## clean Pt(111) surface, H2O adsorbed on a full inhibitor layer of ethanol (bound by EtOH → C2H5O* + ½ H2; 4.2 per nm²), lateral cell area: 1.67 nm²
rev-vdW-DF2//r2SCAN+rVV10 results
remark: r2SCAN+rVV10 missed its lab check on layers' densities and losses
adsorption energy of the intact molecule, negative when bound: -0.62 eV

## amorphous SiO2 with 4.1×10¹⁴ OH/cm², SiH2I2 adsorbed on a full inhibitor layer of (dimethylamino)trimethylsilane (bound by SiMe3(NMe2) + H* → SiC3H9* + C2H7N; 2.8 per nm²), lateral cell area: 1.45 nm²
HSE06-D3(BJ)//r2SCAN+rVV10 results
remark: not checked against measurements; one patch of a glass that a learned potential made; the slab has a lower form
adsorption energy of the intact molecule, negative when bound: -0.61 eV

## bare Mo(110), reaction C3H9Si* + H2 → C3H10Si + H* at a full inhibitor layer of (diethylamino)trimethylsilane (bound by SiMe3(NEt2) → C4H10N* + SiC3H9*; 1.3 per nm²), 1.54 nm² cell
r2SCAN+rVV10 results
remark: the saddle may be that of another motion
QTAIM charge of the reacting Si atom at the transition state: 1.79 e

## amorphous WO3 with 4.1 OH per nm² (a model of tungsten's native oxide), reaction O-[C5H13O2Si]* + MoCl5 → O-MoCl4* + [C5H13O2Si]Cl at a full inhibitor layer of trimethoxy(propyl)silane (bound by Si(nPr)(OMe)3 + H* → SiC5H13O2* + CH4O; 2.0 per nm²), less one molecule per cell,, 1.46 nm² cell, gas at 10 Pa
transition-state theory on HSE06-D3(BJ)//r2SCAN+rVV10 results
remark: not checked against measurements; an unconfirmed saddle; one patch of a glass that a learned potential made; the separated products may be too high; with estimated vibrations
log₁₀ of the net reaction rate per surface site (s⁻¹) at 250 °C, side reactions ignored: -3.6
log₁₀ of the net reaction rate per surface site (s⁻¹) at 400 °C, side reactions ignored: -2.9
log₁₀ of the net reaction rate per surface site (s⁻¹) at 550 °C, side reactions ignored: -2.4

## hydroxylated (-111) surface of monoclinic ZrO2, with 4.5 bridging OH groups per nm², tricarbonyl(trimethylenemethane)ruthenium adsorbed on a full inhibitor layer of ethanol (bound by EtOH + OH* → C2H5O* + H2O; 4.5 per nm²), less one molecule per cell,, 1.33 nm² supercell, gas pressure 10 Pa
transition-state theory on optB88-vdW//r2SCAN+rVV10 results
remark: not checked against measurements; with estimated vibrations
log10 of the equilibrium fractional coverage by the intact molecule at 250 °C, ignoring reactions: -4.2

## O-covered TiN(111) (1 ML O in the sites the next N layer would occupy), 1/3 of the O carrying H, tetrakis(ethylmethylamido)hafnium adsorbed, lateral cell area: 1.62 nm²
RPBE//r2SCAN+rVV10 results
remark: not checked against measurements
adsorption energy of the intact molecule, negative when bound: 0.82 eV

## a-MoO3 surface (4.1 OH nm⁻²) representing the native oxide of molybdenum, HfCl4 adsorbed on a full inhibitor layer of ethanol (bound by EtOH + OH* → C2H5O* + H2O; 3.4 per nm²), less one molecule per cell,, lateral cell area: 1.46 nm²
r2SCAN+rVV10 results
remark: not checked against measurements; one patch of a glass that a learned potential made
adsorption energy of the intact molecule, negative when bound: -1.65 eV

## bare Co(0001), H2 adsorbed on a full inhibitor layer of 3-hexyne (bound by hexyne → C6H9* + ½ H2; 3.4 per nm²), 1.47 nm² cell, gas at 10 Pa
transition-state theory on optB88-vdW//r2SCAN+rVV10 results
remark: r2SCAN+rVV10 missed its lab check on layers' densities and losses
log10 of the equilibrium fractional coverage by the intact molecule at 250 °C, ignoring reactions: -6.8

## amorphous HfO2 with 6.7×10¹⁴ OH/cm², GaCl3 adsorbed, 1.19 nm² supercell, gas pressure 10 Pa
transition-state theory on HSE06-D3(BJ)//r2SCAN+rVV10 results
remark: not checked against measurements; includes a surface proton's move; one patch of a glass that a learned potential made
log10 of the equilibrium fractional coverage by the intact molecule at 250 °C, ignoring reactions: 0.0

## bare W(110), Si2Cl6 adsorbed on a full inhibitor layer of butanethiol (bound by BuSH → C4H9S* + ½ H2; 6.1 per nm²), less one molecule per cell,, 1.48 nm² cell, gas at 10 Pa
transition-state theory on rev-vdW-DF2//r2SCAN+rVV10 results
remark: not checked against measurements; the reference layer relaxed to a lower form; with estimated vibrations
log10 of the equilibrium fractional coverage by the intact molecule at 400 °C, ignoring reactions: -10.4

## a-Si3N4 surface bearing 4.3 NH2 groups and 4.3 NH groups per nm², reaction Ru(tmm)(CO)3 → Ru(tmm)(CO)2* + CO (Ru(tmm)(CO)3 = tricarbonyl(trimethylenemethane)ruthenium) at a full inhibitor layer of phenol (bound by phenol → C6H5O* + H*; 1.7 per nm²), less one molecule per cell,, lateral cell area: 1.16 nm²
ωB97M-V//r2SCAN+rVV10 results
remark: not checked against measurements; its edge-sharing tetrahedra may be unusually reactive; one patch of a glass that a learned potential made; the slab has a lower form
E(adsorbed products) − E(separated reactants): -0.17 eV
overall energy change of reaction from isolated reactants to isolated products: 0.09 eV

## clean Ru(0001) surface, reaction Ru(tmm)(CO)3 → C7H5O3Ru* + H* (by C-H scission; Ru(tmm)(CO)3 = tricarbonyl(trimethylenemethane)ruthenium) at a full inhibitor layer of 1-hexene (bound by BuCHCH2 → C6H11* + ½ H2; 4.4 per nm²), lateral cell area: 1.57 nm²
optB88-vdW//r2SCAN+rVV10 results
remark: not checked against measurements; an unconfirmed saddle; the inhibitors move aside, over an unknown barrier
apparent activation energy relative to the separated reactants: 1.60 eV
energy barrier with respect to the adsorbed state: 2.33 eV
shift of the transition-state energy by the inhibitor, inhibited less uninhibited surface, each at its best site: 4.32 eV

## bare NiSi(010), in the setting Pnma, whose b is the shortest axis, reaction C4H9S* → C4H8 + SH* at a full inhibitor layer of butanethiol (bound by BuSH → C4H9S* + H*; 4.4 per nm²), 1.13 nm² cell
transition-state theory on r2SCAN+rVV10 results
remark: this method missed its lab check on layers' densities and losses; the loss may only thin the layer; the slab has a lower form; with estimated vibrations
log₁₀ of the net reaction rate per surface site (s⁻¹) at 150 °C, side reactions ignored: -2.9
log₁₀ of the net reaction rate per surface site (s⁻¹) at 250 °C, side reactions ignored: 0.2
log₁₀ of the net reaction rate per surface site (s⁻¹) at 350 °C, side reactions ignored: 2.4
log₁₀ of the net reaction rate per surface site (s⁻¹) at 450 °C, side reactions ignored: 3.9

## native cobalt oxide, modelled as wurtzite CoO(0001) with 5.7 bridging OH/nm², MoCl5 adsorbed on a full inhibitor layer of butylphosphonic acid (bound by BuPO3H2 → PC4H10O3* + H*; 2.8 per nm²), 1.40 nm² supercell, gas pressure 10 Pa
transition-state theory on optB88-vdW//r2SCAN+rVV10 results
remark: not checked against measurements; this method nearly closes the oxide's gap; with estimated vibrations
log10 of the equilibrium fractional coverage by the intact molecule at 400 °C, ignoring reactions: 0.0

## bare β-Mo2N(001), reaction SiMe3(NMe2) → C5H14NSi* + H* (by C-H scission, on the surface's metal atoms; SiMe3(NMe2) = (dimethylamino)trimethylsilane), lateral cell area: 1.44 nm²
rev-vdW-DF2//r2SCAN+rVV10 results
remark: r2SCAN+rVV10 missed its lab check on barriers; its electronic state is in doubt; r2SCAN+rVV10's magnetism here may be an artefact; the slab has a lower form
energy barrier with respect to the adsorbed state: 0.54 eV
apparent activation energy relative to the separated reactants: -0.81 eV

## bare Cu(111), reaction [C2H3O2]* + CoCp(CO)2 → [C2H3O2]Co(C5H5)(CO)* + CO (CoCp(CO)2 = dicarbonyl(cyclopentadienyl)cobalt) at a full inhibitor layer of acetic acid (bound by AcOH → C2H3O2* + ½ H2; 6.7 per nm²), less one molecule per cell,, 1.48 nm² cell, gas at 10 Pa
transition-state theory on rev-vdW-DF2//r2SCAN+rVV10 results
remark: not checked against measurements; its electronic state is in doubt; with estimated vibrations
log₁₀ of the net reaction rate per surface site (s⁻¹) at 150 °C, side reactions ignored: -17.5
log₁₀ of the net reaction rate per surface site (s⁻¹) at 250 °C, side reactions ignored: -14.3
log₁₀ of the net reaction rate per surface site (s⁻¹) at 350 °C, side reactions ignored: -12.1

## hydroxyl-covered hexagonal La2O3(0001) (OH coverage 10.0 nm⁻²), HfCl4 adsorbed on a full inhibitor layer of butanethiol (bound by BuSH + OH* → C4H9S* + H2O; 5.8 per nm²), less one molecule per cell,, lateral cell area: 1.20 nm²
transition-state theory on ωB97M-V//r2SCAN+rVV10 results
remark: not checked against measurements; the slab has a lower form; the surface has many forms, and lower ones may exist; with estimated vibrations
Arrhenius desorption activation energy of the intact molecule at 250 °C: 0.54 eV
log10 k_des (k_des in s⁻¹) for desorption of the intact molecule at 150 °C: 10.0
log10 k_des (k_des in s⁻¹) for desorption of the intact molecule at 250 °C: 11.3
log10 k_des (k_des in s⁻¹) for desorption of the intact molecule at 350 °C: 12.1

## bare Ir(111), reaction HfCp(NMe2)3 → Hf(C5H5)(NMe2)2* + NMe2* (HfCp(NMe2)3 = (cyclopentadienyl)tris(dimethylamido)hafnium), 1.02 nm² cell
optB88-vdW//r2SCAN+rVV10 results
remark: not checked against measurements; the path is probably at a poor site
adsorbed-product state energy with respect to the isolated reactants (with annealing of the surface): -2.81 eV

## clean C54-TiSi2(001), MoO2Cl2 adsorbed on a full inhibitor layer of bis(dimethylamino)dimethylsilane (bound by SiMe2(NMe2)2 → SiC4H12N* + C2H6N*; 1.3 per nm²), less one molecule per cell,, 1.57 nm² supercell, gas pressure 10 Pa
transition-state theory on r2SCAN+rVV10 results
remark: not checked against measurements; the slab has a lower form; with estimated vibrations
log10 of the equilibrium fractional coverage by the intact molecule at 400 °C, ignoring reactions: 0.0

## clean RuO2(110), HfCl4 adsorbed, lateral cell area: 1.18 nm²
r2SCAN+rVV10 results
remark: r2SCAN+rVV10's magnetism here may be an artefact
change in surface dipole moment per simulation cell upon adsorption (positive when its positive end faces outward): -0.79 e Å
adsorbate-induced work function shift: 1.24 eV
ZPVE contribution to the adsorption energy: 0.03 eV
harmonic ΔS of adsorption at 250 °C and 1 bar: -189 J/(mol K)

## GaN(0001), with OH on three in four of the top Ga atoms and H2O on the rest, reaction O-H* + MoCl5 → O-MoCl4* + HCl, 1.05 nm² cell
HSE06-D3(BJ)//r2SCAN+rVV10 results
remark: r2SCAN+rVV10 missed its lab check on barriers; a higher saddle may lie on the way; a lower, reacted state exists; includes a surface proton's move; other bonds change too; the polar slab has an unscreened field; the slab has a lower form
energy barrier with respect to the adsorbed state: 1.22 eV

## bare c-TaN(100) (distorted), reaction [C2H5O]* + Hf(NMe2)4 → NMe2* + [C2H5O]Hf(NMe2)3 (Hf(NMe2)4 = tetrakis(dimethylamido)hafnium) at a full inhibitor layer of ethanol (bound by EtOH → C2H5O* + ½ H2; 7.8 per nm²), less one molecule per cell,, 1.54 nm² supercell, gas pressure 10 Pa
transition-state theory on rev-vdW-DF2//r2SCAN+rVV10 results
remark: not checked against measurements; a structure isn't fully relaxed; from a constrained structure, not a true saddle; its electronic state is in doubt; the final products' energy is unknown; the ideal slab's distortion is peculiar to this cell; with estimated vibrations
log₁₀ of the net reaction rate per surface site (s⁻¹) at 150 °C, side reactions ignored: -63.4
log₁₀ of the net reaction rate per surface site (s⁻¹) at 250 °C, side reactions ignored: -52.9
log₁₀ of the net reaction rate per surface site (s⁻¹) at 350 °C, side reactions ignored: -45.8

## a-Al2O3 surface covered with fluorine at 7.2 atoms/nm², reaction RuCp2 → Ru(C5H5)* + C5H5* (RuCp2 = bis(cyclopentadienyl)ruthenium), lateral cell area: 1.11 nm²
r2SCAN+rVV10 results
remark: a structure isn't fully relaxed; one patch of a glass that a learned potential made; the slab has a lower form
dTS(Ru–F) of the bond formed in the reaction: 2.88 Å
dTS(C–Al) of the bond formed in the reaction: 2.19 Å
smallest of the 5 scissile ruthenium–carbon bond distances at the transition state: 2.46 Å
longest ruthenium–carbon distance in the transition state among the 5 such bonds broken in the reaction: 4.12 Å
TS imaginary frequency (lower bound): 39 cm-1
zero-point energy correction to the transition-state energy relative to the separated reactants: -0.02 eV

## amorphous InGaZnO4 with 6.9×10¹⁴ OH/cm², reaction O-H* + Ru(EtCp)2 → O-Ru(EtCp)* + EtCpH (Ru(EtCp)2 = bis(ethylcyclopentadienyl)ruthenium) at a full inhibitor layer of aniline (bound by aniline + OH* → C6H6N* + H2O; 4.3 per nm²), less one molecule per cell,, 1.16 nm² supercell, gas pressure 10 Pa
transition-state theory on r2SCAN+rVV10 results
remark: not checked against measurements; a spectator ligand has slipped on or left its metal; an upper limit; crowded by its periodic images; from a constrained structure, not a true saddle; one patch of a glass that a learned potential made; the slab has a lower form; with estimated vibrations
Arrhenius activation energy of the reaction from the adsorbed state at 250 °C: 3.43 eV
log10 A (s⁻¹), reaction from the adsorbed state, 250 °C: 12.7
lg(k/s⁻¹) for the reaction starting from the adsorbed state, 250 °C: -20.4

## Cu2O(100) with 5.6 bridging OH per nm² (a model of copper's native oxide), carrying the product of O-H* + Mo(NMe2)4 → O-Mo(NMe2)3* + HNMe2, reaction Mo(NMe2)3* + H2 → MoH(NMe2)2* + HNMe2, 1.43 nm² cell, gas at 10 Pa
transition-state theory on optB88-vdW//r2SCAN+rVV10 results
remark: not checked against measurements; a structure isn't fully relaxed
Arrhenius activation energy for product desorption into the gas phase at 250 °C: 0.81 eV
log10(k_des/s⁻¹) of the gaseous product at 250 °C: 10.0

## amorphous TiO2 with 4.1 OH per nm², reaction O-[C3H9Si]* + TiCl4 → O-TiCl3* + [C3H9Si]Cl at a full inhibitor layer of (dimethylamino)trimethylsilane (bound by SiMe3(NMe2) + H* → SiC3H9* + C2H7N; 3.4 per nm²), 1.46 nm² cell
rev-vdW-DF2//r2SCAN+rVV10 results
remark: not checked against measurements; one patch of a glass that a learned potential made
apparent activation energy relative to the separated reactants: 0.57 eV
energy barrier with respect to the adsorbed state: 1.26 eV
E(adsorbed products) − E(separated reactants): -0.76 eV
overall energy change of reaction from isolated reactants to isolated products: -0.36 eV

## hydroxylated wurtzite ZnO(0001), with 5.6 bridging OH per nm², MoCl5 adsorbed on a full inhibitor layer of aniline (bound by aniline + OH* → C6H6N* + H2O; 4.9 per nm²), 1.44 nm² cell
transition-state theory on rev-vdW-DF2//r2SCAN+rVV10 results
remark: not checked against measurements; the adsorbed precursor is ionized, so this holds only at about one per cell; the polar slab has an unscreened field; with estimated vibrations
Arrhenius desorption activation energy of the intact molecule at 400 °C: 0.65 eV
log10 k_des (k_des in s⁻¹) for desorption of the intact molecule at 250 °C: 10.3
log10 k_des (k_des in s⁻¹) for desorption of the intact molecule at 400 °C: 11.7
log10 k_des (k_des in s⁻¹) for desorption of the intact molecule at 550 °C: 12.6

## bare WC(0001), ending in W versus amorphous SiO2 with 4.1 OH per nm², initial uptake of tricarbonyl(trimethylenemethane)ruthenium with no inhibitor, precursor at 10 Pa
transition-state theory on rev-vdW-DF2//r2SCAN+rVV10 (no better than guessing on published processes) results
remark: this method missed its lab check on sticking probabilities; first steps on ideal surfaces, not a film's selectivity; one patch of a glass that a learned potential made; the reference surface relaxed to a lower form; the slab has a lower form; this approach missed its lab check on selectivity; uptake on WC(0001) may be too high
log10(rate on WC(0001) / rate on SiO2) at 150 °C: 8.7

## clean NiAl(110), reaction Ru(dmbd)(CO)3 → C9H9O3Ru* + H* (by C-H scission; Ru(dmbd)(CO)3 = tricarbonyl(2,3-dimethylbutadiene)ruthenium), lateral cell area: 0.92 nm²
RPBE//r2SCAN+rVV10 results
remark: not checked against measurements; other bonds change too
E(adsorbed products) − E(separated reactants): 1.40 eV